Computed values

According to DD-RSH-CAM, S_{Te} in rhombohedral bismuth telluride (at the 6c lattice site, which has 3 bismuth and 2 tellurium atoms as neighbours (mean distance 3.36 Å)) (remark: this method missed its lab check) has an only stable charge state of 0.00 e.
At the HSE level, Gd_{Al} in cubic ordered Ga0.75Al0.25P (P-43m, No. 215) (ordered phase of the alloy) shows an only stable charge state of 0.00 e.
According to DD-RSH-CAM, Te_{Se} in zinc-blende ZnSe (F-43m, No. 216) has an only stable charge state of 0.00 e.
According to HSE, Er_{Sb} in rhombohedral antimony(III) telluride (R-3m, No. 166) (remark: this method missed its lab check) has an only stable charge state of 0.00 e.